According to HSE06 at r2SCAN's lattice, an interstitial H atom (H_i) in c-AsB (charge state +1, Cs symmetry) has a H-B bond distance at the defect in the 64-site cell with one k-point of 1.257 Å.